Simulation summary

formula  system  functional  remark  result
CH3N(C)CHCH(O)N(CH3)CH3(ads) → CH3N(C)CHCH(O)N(CH2)CH3(ads) + H(ads) on the Co(0001) surface  -  rev-vdW-DF2  -  length of the breaking C-H bond in the transition state 1.54 Å; rigid-slab imaginary frequency at the first-order saddle point, given as a positive number 998 1/cm; q_Bader(ads) at the TS -1.29 e; ZPE correction to E_a,fwd -0.18 eV
gaseous SiH2(NH2)  name: amidodihydridosilicon  G0W0@ωB97X-D3(BJ)//ωB97X-D3(BJ)  not checked against measurements  binding energy of occupied level 7, counted from the highest, with levels of like energy grouped 14.1 eV; binding energy of occupied level 8, counted from the highest, with levels of like energy grouped 17.2 eV; binding energy of occupied level 9, counted from the highest, with levels of like energy grouped 17.6 eV; binding energy of occupied level 10, counted from the highest, with levels of like energy grouped 18.0 eV; binding energy of occupied level 11, counted from the highest, with levels of like energy grouped 27.1 eV
H-free amorphous silicon oxycarbide with 9 at.% C (Si42C10O64 model)  reaction Si-C + CH3OH → Si-OCH3 + H-C of one molecule with one Si-C bond, for a single 1.97 Å bond picked because its product lies low, with 3 O and 1 C on the attacked Si and 4 Si on the leaving C, at 100°, 110° and 111° to the bond  rev-vdW-DF2 on r2SCAN+rVV10 geometries  the same calculation in r2SCAN+rVV10 missed its lab check on reaction energies; the glass is a bond-switching model  reaction energy relative to the gas-phase molecule and the pristine glass (negative = exothermic) -2.51 eV
α-gallium(III) oxide  Cl incorporated on the O sublattice (ClO), charge state +1, free-carrier scattering neglected, defect concentration 1 × 10²⁰ cm⁻³, directionally averaged  PBEsol (partly with r2SCAN force constants) + T-matrix and Boltzmann transport  the same calculation in r2SCAN missed its lab check on dopants that give free carriers  phonon thermal conductivity at room temperature with the defect's mass mismatch but unchanged force constants 15.2 W/(m K)